DFT results

The Ag interstitial in cubic yttrium oxide in Ia$\bar{3}$ was studied in r2SCAN (remark: the guest may have taken a host atom's site; this charge state isn't settled), where its Bader charge of the Ag atom (defect charge -2) equals -0.57 e. Substitutional Ag on the Zr site in zirconia (ZrO$_{2}$) in P4$_{2}$/nmc was studied in r2SCAN (remark: this charge state isn't settled), where its Bader charge of the Ag atom (defect charge -1) equals 1.25 e. Within r2SCAN, the Ag interstitial in gallium nitride (GaN) is found to have a Bader charge of the Ag atom (defect charge +1) of 0.35 e. Within r2SCAN, the Ag interstitial in ordered In$_{0.125}$Al$_{0.875}$N in Cm (chemically ordered alloy) is found to have a Bader charge of the Ag atom (defect charge +1) of 0.13 e.